Simulation summary

When rock-salt NbC is calculated with HSE06, the mean density of states in a window of roughly ±0.4 eV centred on E_F is 0.282 states/eV per atom.
We ran PBEsol on Ti4NbWAl6 (space group C2/m) and found that its mean density of states in a window of roughly ±0.4 eV centred on E_F is 0.687 states/eV per atom.
When Zr3TiV4Ge4 (space group I4mm, #107) is calculated with LDA, the mean density of states in a window of roughly ±0.4 eV centred on E_F is 0.555 states/eV per atom.
When CaAgAuIn (space group F-43m) is calculated with HISS, the mean density of states in a window of roughly ±0.4 eV centred on E_F is 0.324 states/eV per atom and the mixing energy relative to CaAg2In and CaAu2In in the Fm-3m structure is -13.13 meV/atom.
We ran HISS+SOC on Ba2Au2Ag2SnGe3 (space group C2, #5) and found that its mean density of states in a window of roughly ±0.4 eV centred on E_F is 0.294 states/eV per atom.
When TaNi2 (space group I4/mmm) is calculated with PBEsol, the mean density of states in a window of roughly ±0.4 eV centred on E_F is 0.485 states/eV per atom and the ω_max(Γ) of the simulation cell is 257.4 cm⁻¹.
We ran PBEsol on SrCa3Sb8 (space group Cm, #8) and found that its mean density of states in a window of roughly ±0.4 eV centred on E_F is 0.321 states/eV per atom, its G_VRH is 22.00 GPa, its isotropic Young's modulus in the Voigt–Reuss–Hill (VRH) scheme is 54.90 GPa, its ω_max(Γ) of the simulation cell is 190.8 cm⁻¹, its mixing energy relative to SrSb2 and CaSb2 in the P21/m structure is 6.692 meV/atom and its isotropic Poisson ratio (VRH) is 0.248.
We ran rVV10 on Ta4Te5Se3 (space group Cm, #8) and found that its mean density of states in a window of roughly ±0.4 eV centred on E_F is 0.581 states/eV per atom, its G_VRH is 22.31 GPa, its isotropic Young's modulus in the Voigt–Reuss–Hill (VRH) scheme is 55.61 GPa, its ω_max(Γ) of the simulation cell is 221.9 cm⁻¹ and its isotropic Poisson ratio (VRH) is 0.247.
When Y2PtGa (space group Amm2) is calculated with HSE06, the mean density of states in a window of roughly ±0.4 eV centred on E_F is 0.577 states/eV per atom.
When AlB2-type ZrB2 (space group P6/mmm, #191) is calculated with HSE06, the mean density of states in a window of roughly ±0.4 eV centred on E_F is 0.094 states/eV per atom.
When Sc6HfZrCu4 (space group I4/mmm, #139) is calculated with LDA, the mean density of states in a window of roughly ±0.4 eV centred on E_F is 1.048 states/eV per atom.
When Ba2AuCuAs2 (space group Amm2) is calculated with PBEsol, the mean density of states in a window of roughly ±0.4 eV centred on E_F is 0.202 states/eV per atom.
We ran PBEsol on AlCu (space group P21/m, #11) and found that its mean density of states in a window of roughly ±0.4 eV centred on E_F is 0.267 states/eV per atom, its direction-averaged Drude plasma frequency is 8.256 eV and its product of resistivity and electron mean free path, averaged over directions is 8.652 10⁻¹⁶ Ω m².
We ran r2SCAN on LaCo2Sb2 (space group Fmmm, #69) and found that its mean density of states in a window of roughly ±0.4 eV centred on E_F is 0.467 states/eV per atom, its spin polarization P close to the Fermi level is -17.97 %, its ω_max(Γ) of the simulation cell is 245.8 cm⁻¹ and its highest spin magnetic moment among all atomic sites is 1.092 μ_B.
We ran HSE12s on CrNi4 (space group I4/m) and found that its mean density of states in a window of roughly ±0.4 eV centred on E_F is 0.592 states/eV per atom.
We ran HSE12+SOC on SrMgAuSiGe (space group C2221, #20) and found that its mean density of states in a window of roughly ±0.4 eV centred on E_F is 0.190 states/eV per atom and its mixing energy relative to SrMgAuSi2 and SrMgAuGe2 in the I-4m2 structure is -0.909 meV/atom.